r2SCAN on HSE06 geometries run on elemental silicon-I, pair made of an interstitial C atom and an interstitial N atom, charge 0, spin 1/2, about Cs symmetry, nucleus: Si with 4 Si at 2.33 to 2.36 Å, 3.15 Å from the atom with the most spin, mean of 2 alike (remark: the isotropic part lacks core polarization) finished: isotropic ²⁹Si hyperfine parameter A_iso = -36.9 MHz, anisotropic ²⁹Si hyperfine constant b (A∥ = a + 2b) = -4.61 MHz
r2SCAN on HSE06 geometries run on β-trisilicon tetranitride, interstitial N, charge 0, spin 1/2, about Cs symmetry, nucleus: Si with 4 N at 1.72 to 1.74 Å, 4.25 Å from the atom with the most spin, mean of 2 alike (remark: the isotropic part lacks core polarization) finished: isotropic ²⁹Si hyperfine parameter A_iso = -6.97 MHz, anisotropic ²⁹Si hyperfine constant b (A∥ = a + 2b) = -0.77 MHz
r2SCAN on HSE06 geometries run on 4H-carborundum, pair made of an interstitial N atom and an interstitial O atom, 4H polytype, charge 0, spin 1/2, about Cs symmetry, nucleus: Si with 1 N at 1.72 Å and 3 C at 1.84 to 1.88 Å, 1.72 Å from the atom with the most spin (remark: this charge is never the stable one; the isotropic part lacks core polarization) finished: isotropic ²⁹Si hyperfine parameter A_iso = 14.0 MHz, anisotropic ²⁹Si hyperfine constant b (A∥ = a + 2b) = -0.10 MHz
PBEsol on HSE06 geometries run on quartz (silicon(IV) oxide) (space group No. 154), pair made of C at the O position and N at the O position, charge 0, spin 1/2, about C1 symmetry, nucleus: Si with 4 O at 1.61 Å, 4.4 Å from the atom with the most spin (remark: the isotropic part lacks core polarization) finished: isotropic ²⁹Si hyperfine parameter A_iso = -9.54 MHz, anisotropic ²⁹Si hyperfine constant b (A∥ = a + 2b) = -0.69 MHz